Q: What does r2SCAN+rVV10 give for H2Si3CO5 (space group Fmm2)?
A: The shear modulus is 25 GPa and the Young modulus is 56 GPa.

Q: What does r2SCAN+rVV10 give for Cd5SeS4 (space group R3m)?
A: The shear modulus is 16 GPa and the Young modulus is 43 GPa.

Q: What does r2SCAN meta-GGA give for ZrSi3 (space group Cmcm)?
A: The shear modulus is 93 GPa and the Young modulus is 223 GPa.

Task: estimate the r2SCAN meta-GGA result for Nb3Sn3Zr2 (space group I4/m).
Answer: shear modulus 61 GPa and Young modulus 160 GPa

Q: What does r2SCAN meta-GGA give for Co2Ni (space group Cmcm)?
A: The shear modulus is 104 GPa and the Young modulus is 270 GPa.

Q: What does r2SCAN+rVV10 give for Bi3SbTe6 (space group R-3m)?
A: The shear modulus is 19 GPa and the Young modulus is 47 GPa.

Task: estimate the r2SCAN meta-GGA result for N4Ti3W (space group Pm-3m).
Answer: shear modulus 172 GPa and Young modulus 438 GPa

Q: What does r2SCAN+U give for F3Fe (space group P6_322)?
A: The shear modulus is 44 GPa and the Young modulus is 107 GPa.

Q: What does r2SCAN+U give for Cu2LaNaO4 (space group I4/mmm)?
A: The shear modulus is 70 GPa and the Young modulus is 179 GPa.

Task: estimate the r2SCAN meta-GGA result for IrNbOs (space group I4_1/amd).
Answer: shear modulus 152 GPa and Young modulus 393 GPa

Q: What does r2SCAN+U give for F8Mn2Na8O3Zn (space group Cm)?
A: The shear modulus is 41 GPa and the Young modulus is 100 GPa.

Task: estimate the r2SCAN+rVV10 result for BrCrS (space group P-3m1).
Answer: shear modulus 21 GPa and Young modulus 53 GPa

Q: What does DFT (PBEsol) give for Co2FeTc (space group Cmcm)?
A: The shear modulus is 162 GPa and the Young modulus is 410 GPa.

Task: estimate the r2SCAN meta-GGA result for Ba4Si23 (space group Pm-3n).
Answer: shear modulus 43 GPa and Young modulus 109 GPa

Task: estimate the r2SCAN+U result for Al3Be2CoO8 (space group P2_1/c) (non-spin-polarized).
Answer: shear modulus 161 GPa and Young modulus 395 GPa

Task: estimate the r2SCAN meta-GGA result for OsPaY (space group Pnma).
Answer: shear modulus 51 GPa and Young modulus 132 GPa

Q: What does r2SCAN meta-GGA give for L12 Pd3Ti?
A: The shear modulus is 93 GPa and the Young modulus is 241 GPa.

Task: estimate the r2SCAN meta-GGA result for Ba2FeN (space group I4/mcm).
Answer: shear modulus 21 GPa and Young modulus 53 GPa

Measurements on NTa (hexagonal) find a Young's modulus of 590 GPa.
Q: What does r2SCAN meta-GGA give for NTa (space group P6_3/mmc)?
A: The shear modulus is 249 GPa and the Young modulus is 608 GPa.

Q: What does r2SCAN meta-GGA give for Al(AsF6)F2 (space group C2/m)?
A: The shear modulus is 26 GPa and the Young modulus is 65 GPa.

Task: estimate the r2SCAN+rVV10 result for GaSe2Tl (space group I4/mcm).
Answer: shear modulus 18 GPa and Young modulus 46 GPa

Q: What does r2SCAN meta-GGA give for MgBeWMoN4 (space group R3m)?
A: The shear modulus is 166 GPa and the Young modulus is 415 GPa.

Task: estimate the r2SCAN+rVV10 result for CdCl3I2 (space group P-1).
Answer: shear modulus 6 GPa and Young modulus 15 GPa

Experimentally, AlO4P (berlinite, P3121) has a shear modulus of 33 GPa (298 K, isotropic average, constant electric field).
Q: What does r2SCAN meta-GGA give for AlO4P (space group R3c)?
A: The shear modulus is 48 GPa and the Young modulus is 126 GPa.

Task: estimate the r2SCAN meta-GGA result for Co3CuGe4La2 (space group P-4m2).
Answer: shear modulus 65 GPa and Young modulus 162 GPa

Q: What does r2SCAN+rVV10 give for troilite (FeS)?
A: The shear modulus is 32 GPa and the Young modulus is 87 GPa.

Task: estimate the r2SCAN meta-GGA result for CoNiSi4 (space group R-3m).
Answer: shear modulus 88 GPa and Young modulus 228 GPa

Task: estimate the DFT (PBEsol) result for Fe6BeGa (space group I41/amd).
Answer: shear modulus 66 GPa and Young modulus 175 GPa

Q: What does r2SCAN+rVV10 give for Bi2Mg10Te7 (space group Imm2)?
A: The shear modulus is 14 GPa and the Young modulus is 37 GPa.

Task: estimate the r2SCAN meta-GGA result for Zn4Ge4SbAs7 (space group F-43m).
Answer: shear modulus 19 GPa and Young modulus 53 GPa

Task: estimate the r2SCAN meta-GGA result for BiNb6W (space group F4_132).
Answer: shear modulus 71 GPa and Young modulus 189 GPa

Task: estimate the r2SCAN meta-GGA result for Ba2O7Ru2 (space group Ima2).
Answer: shear modulus 66 GPa and Young modulus 171 GPa